ωB97M-V/SMD//B3LYP-D4 gives the aqueous oxidation of the Si-Si bond of SiF3-Si(SiH3)3 (a cluster model of silicon) by HO2⁻ (3 further explicit waters, etchant at 1 mol/L, multistep oxidation) (remark: this method missed its lab check) a relative electronic energy of the pre-reactive complex (separated reactants set to zero) of -37.0 kJ mol⁻¹, an electronic energy of the adduct intermediate relative to the separated reactants of -128.1 kJ mol⁻¹, an electronic energy of the second transition state relative to the separated reactants (2 Si-O bonds form, Si-Si breaks, O-O breaks and 2 H transfers) of -82.7 kJ/mol and a product complex (PC) electronic energy relative to infinitely separated reactants of -649.1 kJ mol⁻¹.
ωB97M-V/SMD//B3LYP-D4 gives the breaking of the silicon-silicon bond in Si(OH)3-SiH3 (a molecular model of silicon) by H3PO4 under aqueous conditions (3 further explicit waters, etchant at 1 mol/L, associative path) (remark: this method missed its lab check) a relative electronic energy of the pre-reactive complex (separated reactants set to zero) of -51.6 kJ mol⁻¹, an electronic energy of the adduct intermediate relative to the separated reactants of -14.0 kJ mol⁻¹, an electronic energy of the second transition state relative to the separated reactants (Si-Si breaks and 3 H transfers) of 35.7 kJ/mol and a product complex (PC) electronic energy relative to infinitely separated reactants of -157.8 kJ mol⁻¹.
ωB97M-V/SMD//B3LYP-D4 predicts that the oxidation of the Si-Si bond in the silicon cluster model SiH(SiH3)2-SiH3 by H2SO5 in aqueous solution (3 further explicit waters, etchant at 1 mol/L, its parts already together, one-step oxidation) (remark: this method missed its lab check) has a relative electronic energy of the pre-reactive complex (separated reactants set to zero) of -23.2 kJ mol⁻¹ and a product complex (PC) electronic energy relative to infinitely separated reactants of -517.5 kJ mol⁻¹.
ωB97M-V/SMD//B3LYP-D4 gives aqueous-phase scission of the silicon–oxygen bond in Si(OSiH3)(OH)2-OSiH3 (a molecular model for SiO2) by the OH⁻ ion (3 further explicit waters, etchant at 1 mol/L, associative path) (remark: this method missed its lab check) a relative electronic energy of the pre-reactive complex (separated reactants set to zero) of -94.4 kJ mol⁻¹, an electronic energy change from the isolated reactants to the first TS (silicon–oxygen bond formation and hydrogen transfer) of -45.5 kJ mol⁻¹, an electronic energy of the adduct intermediate relative to the separated reactants of -93.2 kJ mol⁻¹, an electronic energy change from the isolated reactants to transition state 2 (Si-O bond dissociation) of -60.8 kJ mol⁻¹ and a product complex (PC) electronic energy relative to infinitely separated reactants of -90.3 kJ mol⁻¹.
ωB97M-V/SMD//B3LYP-D4 predicts that the aqueous cleavage of the Ti-N bond of Ti(NH2)3-NHTi(NH2)3 (a cluster model of a nitrogen-rich nitride of Ti) by HF with H3O⁺ (3 further explicit waters, etchant at 1 mol/L, its parts already together, a path on which the metal first binds the new group) (remark: this method missed its lab check; includes the metal's uptake of water; the metal may hold too few waters; forms with a further bridge, which can be much lower, were left out) has a relative electronic energy of the pre-reactive complex (separated reactants set to zero) of -650.4 kJ mol⁻¹, an electronic energy of the first transition state (Ti-F bond formation) relative to the separated reactants of -630.5 kJ mol⁻¹, an electronic energy of INT1 (scissile bond intact, new group other than water bound to the metal) relative to the isolated reactants of -699.2 kJ mol⁻¹, an electronic energy ΔE of the second TS (transfer of 2 H) measured from the separated reactants of -564.3 kJ mol⁻¹, an IM2 electronic energy vs. isolated reactants (non-water ligand added to metal, target bond unbroken) of -622.3 kJ mol⁻¹ and a product complex (PC) electronic energy relative to infinitely separated reactants of -737.4 kJ mol⁻¹.
ωB97M-V/SMD//B3LYP-D4 predicts that ethylenediamine-assisted hydrolysis of the Si–O bond in Si(OH)2F-OSiH3 (SiO2 cluster model) in aqueous solution (3 further explicit waters, etchant at 1 mol/L, associative path) (remark: this method missed its lab check) has a relative electronic energy of the pre-reactive complex (separated reactants set to zero) of -75.6 kJ mol⁻¹, an electronic energy of TS1 (Si–O bond formation and 2 H transfers) relative to the separated reactants of -32.9 kJ mol⁻¹, an electronic energy of the adduct intermediate relative to the separated reactants of -83.5 kJ mol⁻¹, an electronic energy change from the isolated reactants to transition state 2 (Si-O bond dissociation) of -51.8 kJ mol⁻¹ and a product complex (PC) electronic energy relative to infinitely separated reactants of -71.3 kJ mol⁻¹.
ωB97M-V/SMD//B3LYP-D4 predicts that the Si-N bond-breaking reaction in wet etching of silicon nitride by aqueous F⁻ (cluster model Si(OH)3-NHSiH3) (1 further explicit water, etchant at 1 mol/L, associative path) (remark: this method missed its lab check; with so few waters the separated reactants lie too high, so the etchant seems too reactive) has a relative electronic energy of the pre-reactive complex (separated reactants set to zero) of -61.1 kJ mol⁻¹, an electronic energy of the first transition state (Si-F bond formation) relative to the separated reactants of -53.0 kJ mol⁻¹, an electronic energy change from the separated reactants to the first intermediate (adduct) of -67.8 kJ mol⁻¹, a relative electronic energy of TS2 (H transfer, separated reactants as zero) of -19.3 kJ mol⁻¹, an electronic energy of the second intermediate (adduct) relative to the isolated reactants of -24.5 kJ mol⁻¹ and an electronic energy of TS3 (Si–N bond cleavage and H transfer) relative to separated reactants of -21.3 kJ mol⁻¹.
ωB97M-V/SMD//B3LYP-D4 gives H3O⁺-assisted Si–O bond cleavage by HF in the low-k organosilicate cluster model Si(OSiH3)(CH3)2-OSiH3 in aqueous solution (3 further explicit waters, etchant at 1 mol/L, its parts already together, direct path with no adduct) (remark: this method missed its lab check) a relative electronic energy of the pre-reactive complex (separated reactants set to zero) of -37.0 kJ mol⁻¹, an electronic energy of the transition state relative to the separated reactants (Si-F forms, Si-O breaks and 3 H transfers) of 13.3 kJ/mol and a product complex (PC) electronic energy relative to infinitely separated reactants of -55.7 kJ mol⁻¹.
ωB97M-V/SMD//B3LYP-D4 predicts that aqueous Si–Si bond cleavage in Si(SiH3)2(OH)-SiH3 (a cluster model of silicon) by H2O with the assistance of H3PO4 (3 further explicit waters, etchant at 1 mol/L, direct path with no adduct) (remark: this method missed its lab check; a structure keeps a stray imaginary mode) has a relative electronic energy of the pre-reactive complex (separated reactants set to zero) of -40.8 kJ mol⁻¹.
ωB97M-V/SMD//B3LYP-D4 gives Al-O bond scission in Al(OH)2(H2O)-OSi(OH)3 (Al silicate cluster model) by aqueous HF in the presence of H3O⁺ (3 further explicit waters, etchant at 1 mol/L, its parts already together, a path on which the metal first binds the new group) (remark: this method missed its lab check; includes the metal's uptake of water; the metal may hold too few waters; forms with a further bridge, which can be much lower, were left out) a relative electronic energy of the pre-reactive complex (separated reactants set to zero) of -106.3 kJ mol⁻¹, an electronic energy change from the isolated reactants to the first TS (aluminum–fluorine bond formation and hydrogen transfer) of -88.4 kJ mol⁻¹, an electronic energy of INT1 (scissile bond intact, new group other than water bound to the metal) relative to the isolated reactants of -188.9 kJ mol⁻¹, an electronic energy ΔE of the second TS (transfer of 2 H) measured from the separated reactants of -135.0 kJ mol⁻¹, an IM2 electronic energy vs. isolated reactants (non-water ligand added to metal, target bond unbroken) of -152.0 kJ mol⁻¹ and a TS3 electronic energy (Al-O bond breaks, vs. free reactants) of -113.9 kJ mol⁻¹.
ωB97M-V/SMD//B3LYP-D4 gives the reaction of the F⁻ anion with Si(NH2)3–CH2SiH3 (model compound for SiCN) that cleaves the Si–C linkage in water (3 further explicit waters, etchant at 1 mol/L, associative path) (remark: this method missed its lab check) a relative electronic energy of the pre-reactive complex (separated reactants set to zero) of -40.9 kJ mol⁻¹, an electronic energy of the first transition state (Si-F bond formation) relative to the separated reactants of -9.6 kJ mol⁻¹, an electronic energy of the adduct intermediate relative to the separated reactants of -23.9 kJ mol⁻¹, an electronic energy ΔEel of the second TS (H transfer with rupture of the Si–C bond) referenced to the infinitely separated reactants of 81.0 kJ mol⁻¹ and a product complex (PC) electronic energy relative to infinitely separated reactants of -117.1 kJ mol⁻¹.
ωB97M-V/SMD//B3LYP-D4 gives aqueous-phase scission of the silicon–oxygen bond in Si(OH)2F-OSiH3 (a molecular model for SiO2) by the OH⁻ ion (2 further explicit waters, etchant at 1 mol/L, associative path) (remark: this method missed its lab check) a relative electronic energy of the pre-reactive complex (separated reactants set to zero) of -99.5 kJ mol⁻¹, an electronic energy of the first transition state (Si-O bond formation) relative to the separated reactants of -52.1 kJ mol⁻¹, an electronic energy of the adduct intermediate relative to the separated reactants of -118.6 kJ mol⁻¹, an electronic energy change from the isolated reactants to transition state 2 (Si-O bond dissociation) of -77.2 kJ mol⁻¹ and a product complex (PC) electronic energy relative to infinitely separated reactants of -100.6 kJ mol⁻¹.
ωB97M-V/SMD//B3LYP-D4 predicts that the aqueous cleavage of the Si-Si bond of SiH2(SiH3)-SiH3 (a cluster model of silicon) by HF with H3O⁺ (3 further explicit waters, etchant at 1 mol/L, its parts already together, direct path with no adduct) (remark: this method missed its lab check) has a relative electronic energy of the pre-reactive complex (separated reactants set to zero) of -19.2 kJ mol⁻¹, an electronic energy of the transition state relative to the separated reactants (Si-F forms, Si-Si breaks and 3 H transfers) of 77.7 kJ/mol and a product complex (PC) electronic energy relative to infinitely separated reactants of -98.2 kJ mol⁻¹.
ωB97M-V/SMD//B3LYP-D4 predicts that aqueous Ge–Ge bond scission in the Ge model cluster GeH2(OH)–GeH3 by HF (3 further explicit waters, etchant at 1 mol/L, associative path) (remark: this method missed its lab check) has a relative electronic energy of the pre-reactive complex (separated reactants set to zero) of -31.6 kJ mol⁻¹, an electronic energy of TS1 (Ge–F bond formation and 4 H transfers) relative to the separated reactants of 11.5 kJ mol⁻¹, an electronic energy change from the separated reactants to the first intermediate (adduct) of -48.3 kJ mol⁻¹, a ΔEel(separated reactants → IM2, bond broken and new group on the central atom) of 93.9 kJ mol⁻¹, a ΔE‡ of TS3 for 2 H transfers, measured from the separated reactants of 94.6 kJ mol⁻¹ and a product complex (PC) electronic energy relative to infinitely separated reactants of -41.6 kJ mol⁻¹.
ωB97M-V/SMD//B3LYP-D4 gives the reaction of the F⁻ anion with Sc(OH)F(H2O)–OSc(OH)2(H2O) (model compound for Sc2O3) that cleaves the Sc–O linkage in water (3 further explicit waters, etchant at 1 mol/L, a path on which the metal first binds the new group) (remark: this method missed its lab check; includes the metal's uptake of water; the metal may hold too few waters; forms with a further bridge, which can be much lower, were left out) a relative electronic energy of the pre-reactive complex (separated reactants set to zero) of -162.9 kJ mol⁻¹, an electronic energy of the first transition state (Sc-F bond formation) relative to the separated reactants of -135.4 kJ mol⁻¹, a ΔE_elec (separated reactants → INT, bond intact, new metal-bound group other than H2O) of -186.4 kJ mol⁻¹, an electronic energy change from the isolated reactants to transition state 2 (Sc-O bond dissociation) of -138.3 kJ mol⁻¹ and a product complex (PC) electronic energy relative to infinitely separated reactants of -149.7 kJ mol⁻¹.
ωB97M-V/SMD//B3LYP-D4 gives the aqueous oxidation of the Ge-Si bond of Ge(SiH3)F2-SiH3 (a cluster model of SiGe) by H2O2 (3 further explicit waters, etchant at 1 mol/L, multistep oxidation) (remark: this method missed its lab check) a relative electronic energy of the pre-reactive complex (separated reactants set to zero) of -36.0 kJ mol⁻¹, an electronic energy of the first transition state relative to the separated reactants (Si-O forms, Ge-Si breaks and H transfer) of 4.9 kJ/mol, an electronic energy of the intermediate relative to the separated reactants (with the bond broken and nothing in its place) of -31.0 kJ/mol and an electronic energy of the second transition state relative to the separated reactants (Ge-O forms, O-O breaks and H transfer) of 28.9 kJ/mol.
ωB97M-V/SMD//B3LYP-D4 gives the Si-F cleavage reaction between the OH⁻ anion and halogen-etched silicon in aqueous media (cluster model: SiH(SiH3)2-F) (3 further explicit waters, etchant at 1 mol/L, associative path) (remark: this method missed its lab check) a relative electronic energy of the pre-reactive complex (separated reactants set to zero) of -29.3 kJ mol⁻¹, an electronic energy of TS1 (Si–O bond formation and 2 H transfers) relative to the separated reactants of -28.0 kJ mol⁻¹, an electronic energy of the adduct intermediate relative to the separated reactants of -92.9 kJ mol⁻¹, an electronic energy change from the isolated reactants to transition state 2 (Si-F bond dissociation) of -83.1 kJ mol⁻¹ and a product complex (PC) electronic energy relative to infinitely separated reactants of -98.8 kJ mol⁻¹.
ωB97M-V/SMD//B3LYP-D4 predicts that the aqueous cleavage of the Si-N bond of Si(OH)2-NH in the ring Si(OH)2NH(SiH2NH) (a cluster model of silicon nitride) by HF with H3O⁺ (3 further explicit waters, etchant at 1 mol/L, its parts already together, associative path) (remark: this method missed its lab check) has a relative electronic energy of the pre-reactive complex (separated reactants set to zero) of -85.8 kJ mol⁻¹, an electronic energy of TS1 (Si–F bond formation and 2 H transfers) relative to the separated reactants of -84.9 kJ mol⁻¹, an electronic energy of the adduct intermediate relative to the separated reactants of -162.2 kJ mol⁻¹, an electronic energy change from the isolated reactants to transition state 2 (Si-N bond dissociation) of -151.9 kJ mol⁻¹ and a product complex (PC) electronic energy relative to infinitely separated reactants of -219.3 kJ mol⁻¹.
ωB97M-V/SMD//B3LYP-D4 predicts that the aqueous-phase water attack that breaks the Si-N bond of the Si oxynitride model cluster Si(OSiH3)3-NHSiH3 (3 further explicit waters, in pure water, associative path) (remark: this method missed its lab check) has a relative electronic energy of the pre-reactive complex (separated reactants set to zero) of -27.6 kJ mol⁻¹, an electronic energy of the first transition state (Si-O bond formation) relative to the separated reactants of -9.6 kJ mol⁻¹, an electronic energy change from the separated reactants to the first intermediate (adduct) of -12.7 kJ mol⁻¹, a relative electronic energy of TS2 (H transfer, separated reactants as zero) of 20.2 kJ mol⁻¹, an electronic energy of the second intermediate (adduct) relative to the isolated reactants of 4.7 kJ mol⁻¹ and an E_elec(TS3, H transfer) − ΣE_elec(isolated reactants) of 11.1 kJ mol⁻¹.
ωB97M-V/SMD//B3LYP-D4 predicts that Ge(SiH3)3-H + HF2⁻ (aqueous Ge-H cleavage, SiGe cluster model) (3 further explicit waters, etchant at 1 mol/L, direct path with no adduct) (remark: this method missed its lab check) has a relative electronic energy of the pre-reactive complex (separated reactants set to zero) of -21.7 kJ mol⁻¹, an electronic energy of the transition state relative to the separated reactants (Ge-F forms, Ge-H breaks and H transfer) of 85.0 kJ/mol and a product complex (PC) electronic energy relative to infinitely separated reactants of -15.0 kJ mol⁻¹.
ωB97M-V/SMD//B3LYP-D4 gives the splitting of the B–O bond of B(OH)2-OSi(OH)3 (a molecular model of borosilicate glass) on reaction with HF in water (3 further explicit waters, etchant at 1 mol/L, associative path) (remark: this method missed its lab check) a relative electronic energy of the pre-reactive complex (separated reactants set to zero) of -45.5 kJ mol⁻¹, an electronic energy change from the isolated reactants to the first TS (boron–fluorine bond formation and hydrogen transfer) of -11.4 kJ mol⁻¹, an electronic energy change from the separated reactants to the first intermediate (adduct) of -48.4 kJ mol⁻¹, a relative electronic energy of TS2 (H transfer, separated reactants as zero) of -27.1 kJ mol⁻¹, an electronic energy of the second intermediate (adduct) relative to the isolated reactants of -29.4 kJ mol⁻¹ and a TS3 electronic energy (B-O bond breaks, vs. free reactants) of -28.6 kJ mol⁻¹.
ωB97M-V/SMD//B3LYP-D4 predicts that the aqueous cleavage of the Si-O bond of Si(OH)3-OSi(OH)3 (a cluster model of SiO2) by water (helped by H2SO4) (3 further explicit waters, etchant at 1 mol/L, its parts already together, associative path) (remark: this method missed its lab check) has a relative electronic energy of the pre-reactive complex (separated reactants set to zero) of -70.6 kJ mol⁻¹, an electronic energy of the first transition state (Si-O bond formation) relative to the separated reactants of -20.2 kJ mol⁻¹, an electronic energy change from the separated reactants to the first intermediate (adduct) of -22.9 kJ mol⁻¹, a relative electronic energy of TS2 (H transfer, separated reactants as zero) of 7.7 kJ mol⁻¹, an electronic energy of the second intermediate (adduct) relative to the isolated reactants of -1.0 kJ mol⁻¹ and an electronic energy of TS3 (Si–O bond cleavage and H transfer) relative to separated reactants of 5.8 kJ mol⁻¹.
ωB97M-V/SMD//B3LYP-D4 gives the aqueous cleavage of the Si-O bond of SiH-O at a corner of the cage Si4O6, whose other corners bear H (a cluster model of hydrogen silsesquioxane) by water (3 further explicit waters, in pure water, associative path) (remark: this method missed its lab check) a relative electronic energy of the pre-reactive complex (separated reactants set to zero) of -20.3 kJ mol⁻¹, an electronic energy change from the separated reactants to the first intermediate (adduct) of -25.3 kJ mol⁻¹, an electronic energy ΔE of the second TS (transfer of 2 H) measured from the separated reactants of 4.3 kJ mol⁻¹, an electronic energy of the second intermediate (adduct) relative to the isolated reactants of 3.2 kJ mol⁻¹, an electronic energy of the third transition state relative to the separated reactants (Si-O breaks and 2 H transfers) of 8.6 kJ/mol and a product complex (PC) electronic energy relative to infinitely separated reactants of -98.3 kJ mol⁻¹.
ωB97M-V/SMD//B3LYP-D4 predicts that the aqueous cleavage of the In-O bond of In(OH)2(H2O)-OSn(OH)3 (a cluster model of an oxide of In, Ga, Zn or Sn, such as IGZO or ITO) by F⁻ (3 further explicit waters, etchant at 1 mol/L, a path on which the metal first binds the new group) (remark: this method missed its lab check; includes the metal's uptake of water; the metal may hold too few waters; forms with a further bridge, which can be much lower, were left out) has a relative electronic energy of the pre-reactive complex (separated reactants set to zero) of -174.6 kJ mol⁻¹, an electronic energy of the first transition state (In-F bond formation) relative to the separated reactants of -137.8 kJ mol⁻¹, a ΔE_elec (separated reactants → INT, bond intact, new metal-bound group other than H2O) of -191.2 kJ mol⁻¹, an electronic energy change from the isolated reactants to transition state 2 (In-O bond dissociation) of -146.5 kJ mol⁻¹ and a product complex (PC) electronic energy relative to infinitely separated reactants of -151.6 kJ mol⁻¹.